Simulation summary

Y6CO2N2 (space group C2/m, No. 12)
functional: r2SCAN
bare conduction-electron plasma energy Ep: 3.33 eV
smallest eigenvalue of the unscreened plasma frequency tensor: 2.91 eV
lowest volume plasmon energy Ep: 13.57 eV
percentage of solar radiation absorbed by an opaque slab: 59 %
visible light transmittance of a 10 nm film: 59 %
width of the hyperbolic region: 0.00 eV

Ag5In (space group C2/m, No. 12)
functional: r2SCAN
bare conduction-electron plasma energy Ep: 8.14 eV
smallest eigenvalue of the unscreened plasma frequency tensor: 7.95 eV
plasmonic quality factor −ε1/ε2 at 633 nm: 2.8
percentage of solar radiation absorbed by an opaque slab: 16 %
visible light transmittance of a 10 nm film: 42 %
width of the hyperbolic region: 0.00 eV

Rh5GaAl2 (space group Pbam, No. 55)
functional: r2SCAN
bare conduction-electron plasma energy Ep: 2.85 eV
smallest eigenvalue of the unscreened plasma frequency tensor: 2.26 eV
lowest volume plasmon energy Ep: 19.96 eV
plasmonic quality factor −ε1/ε2 at 633 nm: 0.06
percentage of solar radiation absorbed by an opaque slab: 37 %
visible light transmittance of a 10 nm film: 17 %

NiAuIn2 (space group Imm2, No. 44)
functional: r2SCAN
bare conduction-electron plasma energy Ep: 6.50 eV
smallest eigenvalue of the unscreened plasma frequency tensor: 5.79 eV
lowest volume plasmon energy Ep: 12.11 eV
plasmonic quality factor −ε1/ε2 at 633 nm: 0.26
percentage of solar radiation absorbed by an opaque slab: 34 %
visible light transmittance of a 10 nm film: 24 %

Hf4Au2CN (space group P-3m1, No. 164)
functional: r2SCAN
bare conduction-electron plasma energy Ep: 3.39 eV
smallest eigenvalue of the unscreened plasma frequency tensor: 1.99 eV
lowest volume plasmon energy Ep: 14.54 eV
plasmonic quality factor −ε1/ε2 at 633 nm: 0.08
percentage of solar radiation absorbed by an opaque slab: 44 %
visible light transmittance of a 10 nm film: 35 %

CaYCu4 (space group Imm2, No. 44)
functional: r2SCAN
bare conduction-electron plasma energy Ep: 4.44 eV
smallest eigenvalue of the unscreened plasma frequency tensor: 3.83 eV
lowest volume plasmon energy Ep: 12.13 eV
plasmonic quality factor −ε1/ε2 at 633 nm: 0.70
percentage of solar radiation absorbed by an opaque slab: 34 %
visible light transmittance of a 10 nm film: 33 %

Ru4PtGa5 (space group P4/mmm, No. 123)
functional: r2SCAN
bare conduction-electron plasma energy Ep: 5.75 eV
smallest eigenvalue of the unscreened plasma frequency tensor: 4.35 eV
lowest volume plasmon energy Ep: 19.58 eV
percentage of solar radiation absorbed by an opaque slab: 41 %
visible light transmittance of a 10 nm film: 36 %
width of the hyperbolic region: 0.00 eV

Y3Ni3Al8 (space group C2/m, No. 12)
functional: r2SCAN
bare conduction-electron plasma energy Ep: 3.00 eV
smallest eigenvalue of the unscreened plasma frequency tensor: 2.46 eV
lowest volume plasmon energy Ep: 15.22 eV
plasmonic quality factor −ε1/ε2 at 633 nm: 0.02
percentage of solar radiation absorbed by an opaque slab: 42 %
visible light transmittance of a 10 nm film: 23 %

Nb2V4W5 (space group P-1, No. 2)
functional: r2SCAN
bare conduction-electron plasma energy Ep: 5.48 eV
smallest eigenvalue of the unscreened plasma frequency tensor: 5.08 eV
lowest volume plasmon energy Ep: 10.74 eV
plasmonic quality factor −ε1/ε2 at 633 nm: 0.08
percentage of solar radiation absorbed by an opaque slab: 35 %
visible light transmittance of a 10 nm film: 18 %

Ba2Mg4Sn3Bi (space group P-4m2)
functional: r2SCAN
bare conduction-electron plasma energy Ep: 4.07 eV
smallest eigenvalue of the unscreened plasma frequency tensor: 0.36 eV
lowest volume plasmon energy Ep: 10.97 eV
percentage of solar radiation absorbed by an opaque slab: 49 %
visible light transmittance of a 10 nm film: 21 %
width of the hyperbolic region: 0.81 eV

Rh2Te (space group Pnma, No. 62)
functional: r2SCAN
bare conduction-electron plasma energy Ep: 1.99 eV
smallest eigenvalue of the unscreened plasma frequency tensor: 1.63 eV
lowest volume plasmon energy Ep: 21.24 eV
percentage of solar radiation absorbed by an opaque slab: 46 %
visible light transmittance of a 10 nm film: 20 %
width of the hyperbolic region: 0.00 eV

SrSc4Au5 (space group P4/mmm, No. 123)
functional: r2SCAN
bare conduction-electron plasma energy Ep: 4.44 eV
smallest eigenvalue of the unscreened plasma frequency tensor: 2.53 eV
lowest volume plasmon energy Ep: 11.74 eV
plasmonic quality factor −ε1/ε2 at 633 nm: 0.43
percentage of solar radiation absorbed by an opaque slab: 40 %
visible light transmittance of a 10 nm film: 53 %

NiAlSi (space group Pnma, No. 62)
functional: r2SCAN
bare conduction-electron plasma energy Ep: 6.51 eV
smallest eigenvalue of the unscreened plasma frequency tensor: 5.75 eV
lowest volume plasmon energy Ep: 18.75 eV
percentage of solar radiation absorbed by an opaque slab: 36 %
visible light transmittance of a 10 nm film: 50 %
width of the hyperbolic region: 0.00 eV

Ba2Pt2Zn (space group Immm, No. 71)
functional: r2SCAN
bare conduction-electron plasma energy Ep: 4.14 eV
smallest eigenvalue of the unscreened plasma frequency tensor: 2.92 eV
lowest volume plasmon energy Ep: 9.65 eV
percentage of solar radiation absorbed by an opaque slab: 50 %
visible light transmittance of a 10 nm film: 36 %
width of the hyperbolic region: 0.00 eV

SrMg9Zn3 (space group C2/m, No. 12)
functional: r2SCAN
bare conduction-electron plasma energy Ep: 4.83 eV
smallest eigenvalue of the unscreened plasma frequency tensor: 4.31 eV
lowest volume plasmon energy Ep: 10.99 eV
plasmonic quality factor −ε1/ε2 at 633 nm: 1.3
percentage of solar radiation absorbed by an opaque slab: 19 %
visible light transmittance of a 10 nm film: 21 %

Ti4GaGe7 (space group I-4m2, No. 119)
functional: r2SCAN
bare conduction-electron plasma energy Ep: 2.45 eV
smallest eigenvalue of the unscreened plasma frequency tensor: 1.53 eV
lowest volume plasmon energy Ep: 18.05 eV
percentage of solar radiation absorbed by an opaque slab: 44 %
visible light transmittance of a 10 nm film: 15 %
width of the hyperbolic region: 0.00 eV

LaNi6Ge4 (space group P-6m2, No. 187)
functional: r2SCAN
bare conduction-electron plasma energy Ep: 3.23 eV
smallest eigenvalue of the unscreened plasma frequency tensor: 2.86 eV
lowest volume plasmon energy Ep: 16.15 eV
plasmonic quality factor −ε1/ε2 at 633 nm: 0.04
percentage of solar radiation absorbed by an opaque slab: 45 %
visible light transmittance of a 10 nm film: 30 %

Zn2Ga7Al2 (space group C2/m, No. 12)
functional: r2SCAN
bare conduction-electron plasma energy Ep: 7.44 eV
smallest eigenvalue of the unscreened plasma frequency tensor: 6.37 eV
lowest volume plasmon energy Ep: 13.68 eV
plasmonic quality factor −ε1/ε2 at 633 nm: 1.5
percentage of solar radiation absorbed by an opaque slab: 14 %
visible light transmittance of a 10 nm film: 9 %

MgFePd2 (space group P4/mmm, No. 123)
functional: r2SCAN
bare conduction-electron plasma energy Ep: 4.30 eV
smallest eigenvalue of the unscreened plasma frequency tensor: 4.15 eV
plasmonic quality factor −ε1/ε2 at 633 nm: 0.50
percentage of solar radiation absorbed by an opaque slab: 35 %
visible light transmittance of a 10 nm film: 26 %
width of the hyperbolic region: 0.00 eV

Sr2Cu2In (space group Cmmm, No. 65)
functional: r2SCAN
bare conduction-electron plasma energy Ep: 4.74 eV
smallest eigenvalue of the unscreened plasma frequency tensor: 4.20 eV
lowest volume plasmon energy Ep: 10.13 eV
plasmonic quality factor −ε1/ε2 at 633 nm: 1.0
percentage of solar radiation absorbed by an opaque slab: 35 %
visible light transmittance of a 10 nm film: 49 %

VCrNiPt (space group Pmmm, No. 47)
functional: r2SCAN
bare conduction-electron plasma energy Ep: 4.50 eV
smallest eigenvalue of the unscreened plasma frequency tensor: 3.91 eV
lowest volume plasmon energy Ep: 12.00 eV
percentage of solar radiation absorbed by an opaque slab: 38 %
visible light transmittance of a 10 nm film: 11 %
width of the hyperbolic region: 0.00 eV

MoIr2Ge3 (space group Pmc21)
functional: r2SCAN
bare conduction-electron plasma energy Ep: 2.97 eV
smallest eigenvalue of the unscreened plasma frequency tensor: 1.96 eV
lowest volume plasmon energy Ep: 21.37 eV
percentage of solar radiation absorbed by an opaque slab: 49 %
visible light transmittance of a 10 nm film: 29 %
width of the hyperbolic region: 0.00 eV

Mg2Pd2In (space group R-3m, No. 166)
functional: r2SCAN
bare conduction-electron plasma energy Ep: 6.98 eV
smallest eigenvalue of the unscreened plasma frequency tensor: 5.52 eV
lowest volume plasmon energy Ep: 11.90 eV
plasmonic quality factor −ε1/ε2 at 633 nm: 1.4
percentage of solar radiation absorbed by an opaque slab: 32 %
visible light transmittance of a 10 nm film: 53 %

TiAuZn (space group P-6m2, No. 187)
functional: r2SCAN
bare conduction-electron plasma energy Ep: 3.59 eV
lowest volume plasmon energy Ep: 12.24 eV
plasmonic quality factor −ε1/ε2 at 633 nm: 0.11
percentage of solar radiation absorbed by an opaque slab: 42 %
visible light transmittance of a 10 nm film: 23 %
mean imaginary part of the interband dielectric function from 800 to 2500 nm: 34

MgAgAuAl (space group F-43m, No. 216)
functional: r2SCAN
bare conduction-electron plasma energy Ep: 7.77 eV
lowest volume plasmon energy Ep: 12.25 eV
plasmonic quality factor −ε1/ε2 at 633 nm: 0.02
percentage of solar radiation absorbed by an opaque slab: 28 %
visible light transmittance of a 10 nm film: 13 %
mean imaginary part of the interband dielectric function from 800 to 2500 nm: 15

Hf2SbSe2 (space group R-3m, No. 166)
functional: r2SCAN+rVV10
bare conduction-electron plasma energy Ep: 3.05 eV
smallest eigenvalue of the unscreened plasma frequency tensor: 0.81 eV
lowest volume plasmon energy Ep: 18.51 eV
interband transition threshold: 0.41 eV
percentage of solar radiation absorbed by an opaque slab: 60 %
visible light transmittance of a 10 nm film: 44 %

GaZr6N4 (space group Cmcm, No. 63)
functional: r2SCAN
bare conduction-electron plasma energy Ep: 3.55 eV
smallest eigenvalue of the unscreened plasma frequency tensor: 2.67 eV
lowest volume plasmon energy Ep: 15.75 eV
plasmonic quality factor −ε1/ε2 at 633 nm: 0.26
percentage of solar radiation absorbed by an opaque slab: 41 %
visible light transmittance of a 10 nm film: 29 %

TaVMo2B4 (space group Amm2, No. 38)
functional: r2SCAN
bare conduction-electron plasma energy Ep: 5.31 eV
smallest eigenvalue of the unscreened plasma frequency tensor: 4.94 eV
plasmonic quality factor −ε1/ε2 at 633 nm: 0.03
percentage of solar radiation absorbed by an opaque slab: 41 %
visible light transmittance of a 10 nm film: 25 %
width of the hyperbolic region: 0.00 eV

trinickel phosphide (Ni3P) (space group Cmcm, No. 63)
functional: r2SCAN
bare conduction-electron plasma energy Ep: 4.10 eV
smallest eigenvalue of the unscreened plasma frequency tensor: 3.25 eV
lowest volume plasmon energy Ep: 21.05 eV
plasmonic quality factor −ε1/ε2 at 633 nm: 0.21
percentage of solar radiation absorbed by an opaque slab: 42 %
visible light transmittance of a 10 nm film: 30 %

Sc2Bi (space group I4/mmm, No. 139)
functional: r2SCAN
bare conduction-electron plasma energy Ep: 2.60 eV
smallest eigenvalue of the unscreened plasma frequency tensor: 2.30 eV
lowest volume plasmon energy Ep: 14.09 eV
percentage of solar radiation absorbed by an opaque slab: 58 %
visible light transmittance of a 10 nm film: 39 %
width of the hyperbolic region: 0.00 eV

WNiP8 (space group P-31c)
functional: r2SCAN
bare conduction-electron plasma energy Ep: 1.77 eV
smallest eigenvalue of the unscreened plasma frequency tensor: 1.61 eV
percentage of solar radiation absorbed by an opaque slab: 47 %
visible light transmittance of a 10 nm film: 20 %
width of the hyperbolic region: 0.00 eV
mean imaginary part of the interband dielectric function from 800 to 2500 nm: 28

Ba2Au3ZnSn4 (space group P-4m2, No. 115)
functional: r2SCAN
bare conduction-electron plasma energy Ep: 4.75 eV
smallest eigenvalue of the unscreened plasma frequency tensor: 3.21 eV
lowest volume plasmon energy Ep: 11.15 eV
plasmonic quality factor −ε1/ε2 at 633 nm: 0.13
percentage of solar radiation absorbed by an opaque slab: 41 %
visible light transmittance of a 10 nm film: 30 %